{"formula": "the aqueous cleavage of the B-F bond of [B(OH)3-F]⁻ by water (helped by HF)", "case": "3 further explicit waters, etchant at 1 mol/L, an alternative to the lowest path found, dissociative path", "xc": "ωB97M-V/SMD//B3LYP-D4", "remark": "this method missed its lab check", "Gibbs energy of activation at 25 °C taken as the largest increase from the reactants or any preceding minimum [kJ/mol]": 34.8}
{"formula": "SiH(SiH₃)₂–Br + HF reaction in water (Si–Br cleavage, cluster model of Si following a halogen etch)", "case": "3 further explicit waters, etchant at 1 mol/L, direct path with no adduct", "xc": "r²SCAN-D4/SMD//B3LYP-D4", "remark": "this method missed its lab check; rough, as its top isn't a saddle", "Gibbs energy of activation at 25 °C taken as the largest increase from the reactants or any preceding minimum [kJ/mol]": 31.4, "log10 of the Eyring rate constant per bond (s⁻¹) at 25 °C and 1 M etchant": 7.3}
{"formula": "aqueous-phase reaction of NH₃ with Si(SiH₃)(OH)₂-SiH₃ (Si cluster model) that breaks the Si-Si bond", "case": "3 further explicit waters, etchant at 1 mol/L, an alternative to the lowest path found, associative path", "xc": "ωB97M-V/C-PCM//B3LYP-D4", "remark": "this method missed its lab check", "Gibbs energy of activation at 25 °C taken as the largest increase from the reactants or any preceding minimum [kJ/mol]": 93.0}
{"formula": "the aqueous cleavage of the Hf-O bond of Hf(OH)3-OSi(OH)3 (a cluster model of a silicate of Hf) by HF", "case": "3 further explicit waters, etchant at 1 mol/L, a path on which the metal first binds the new group", "xc": "ωB97M-V/SMD//B3LYP-D4", "remark": "this method missed its lab check; the metal has fewer neighbors than in many solids, so may react far more easily than its film; the metal may hold too few waters; ωB97M-V's barriers on metals are below measured ones; forms with a further bridge, which can be much lower, were left out", "Gibbs energy of activation at 25 °C taken as the largest increase from the reactants or any preceding minimum [kJ/mol]": 64.4, "log10 of the Eyring rate constant per bond (s⁻¹) at 25 °C and 1 M etchant": 1.5}
{"formula": "aqueous cleavage of the Zn-O bond of Zn(OH)(H2O)2-OZn(OH)(H2O)2 (a cluster model of an oxide of In, Ga, Zn or Sn, such as IGZO or ITO) by H2O2 (keeping its O-O bond)", "case": "3 further explicit waters, etchant at 1 mol/L, a path on which the metal first binds the new group", "xc": "r²SCAN-D4/SMD//B3LYP-D4", "remark": "this method missed its lab check; the metal has fewer neighbors than in many solids, so may react far more easily than its film; the metal may hold too few waters; ωB97M-V's barriers on metals are below measured ones; forms with a further bridge, which can be much lower, were left out", "Gibbs energy of activation at 25 °C taken as the largest increase from the reactants or any preceding minimum [kJ/mol]": 26.9, "log10 of the Eyring rate constant per bond (s⁻¹) at 25 °C and 1 M etchant": 8.1}
{"formula": "Ge–Ge bond scission by aqueous OH⁻ in GeH(GeH₃)(SiH₃)-GeH₃ (SiGe cluster model)", "case": "3 further explicit waters, etchant at 1 mol/L, direct path with no adduct", "xc": "r²SCAN-D4/SMD//B3LYP-D4", "remark": "this method missed its lab check; ωB97M-V's barriers for Ge and SiGe are far above those from measured etch rates", "Gibbs energy of activation at 25 °C taken as the largest increase from the reactants or any preceding minimum [kJ/mol]": 99.9, "log10 of the Eyring rate constant per bond (s⁻¹) at 25 °C and 1 M etchant": -4.7}
{"formula": "H₃O⁺-mediated Sn–O bond hydrolysis in Sn(OH)₃–OSn(OH)₃ (SnO₂ cluster model) in aqueous solution", "case": "1 further explicit water, etchant at 1 mol/L, hydrolysis", "xc": "LC-ωPBE-D3(BJ)/SMD//B3LYP-D4", "remark": "this method missed its lab check; the metal has fewer neighbors than in many solids, so may react far more easily than its film; the metal may hold too few waters; with so few waters the separated reactants lie too high, so the etchant seems too reactive; ωB97M-V's barriers on metals are below measured ones; forms with a further bridge, which can be much lower, were left out", "Gibbs energy of activation at 25 °C taken as the largest increase from the reactants or any preceding minimum [kJ/mol]": 35.6, "log10 of the Eyring rate constant per bond (s⁻¹) at 25 °C and 1 M etchant": 6.6}
{"formula": "aqueous-phase reaction of HF₂⁻ with SiH(SiH₃)(OH)-SiH₃ (Si cluster model) that breaks the Si-Si bond", "case": "3 further explicit waters, etchant at 1 mol/L, associative path", "xc": "ωB97M-V/C-PCM//B3LYP-D4", "remark": "this method missed its lab check", "Gibbs energy of activation at 25 °C taken as the largest increase from the reactants or any preceding minimum [kJ/mol]": 61.5, "log10 of the Eyring rate constant per bond (s⁻¹) at 25 °C and 1 M etchant": 2.0}
{"formula": "cleavage of the Si–C bond in SiF₃-CH₃, a molecular model of low-k organosilicate glass, by aqueous HF", "case": "2 further explicit waters, etchant at 1 mol/L, associative path", "xc": "ωB97M-V/SMD//B3LYP-D4", "remark": "this method missed its lab check", "Gibbs energy of activation at 25 °C taken as the largest increase from the reactants or any preceding minimum [kJ/mol]": 142.6, "log10 of the Eyring rate constant per bond (s⁻¹) at 25 °C and 1 M etchant": -12.2, "log_10 of the per-bond second-order Eyring rate constant (M⁻¹ s⁻¹) at 25 °C in the dilute limit": -12.2}
{"formula": "Si–N bond-breaking reaction between HF₂⁻ and Si(OH)₂-NH in the Si3N4 model ring Si(OH)₂NH(SiH₂NH)₂ under aqueous conditions", "case": "3 further explicit waters, etchant at 1 mol/L, an alternative to the lowest path found, associative path", "xc": "PBE0-D3(BJ)/SMD//B3LYP-D4", "remark": "this method missed its lab check; ωB97M-V's Si-N barriers are far below those from measured etch rates", "Gibbs energy of activation at 25 °C taken as the largest increase from the reactants or any preceding minimum [kJ/mol]": 67.6}
{"formula": "aqueous cleavage of the Si-O bond of Si(CH3)3-OSi(OH)3 (a cluster model of a silylated oxide or low-k film) by HF2⁻ with NH4⁺", "case": "3 further explicit waters, etchant at 1 mol/L, its parts already together, direct path with no adduct", "xc": "PBE0-D3(BJ)/SMD//B3LYP-D4", "remark": "this method missed its lab check", "Gibbs energy of activation at 25 °C taken as the largest increase from the reactants or any preceding minimum [kJ/mol]": 86.3, "log10(k_Eyring/s⁻¹) per bond at 25 °C with 1 mol/L pre-associated etchant": -2.3}
{"formula": "Si–C bond cleavage by aqueous HF₂⁻ in the low-k organosilicate cluster model Si(OH)₂F-CH₃", "case": "3 further explicit waters, etchant at 1 mol/L, direct path with no adduct", "xc": "r²SCAN-D4/SMD//B3LYP-D4", "remark": "this method missed its lab check", "Gibbs energy of activation at 25 °C taken as the largest increase from the reactants or any preceding minimum [kJ/mol]": 126.7, "log10 of the Eyring rate constant per bond (s⁻¹) at 25 °C and 1 M etchant": -9.4}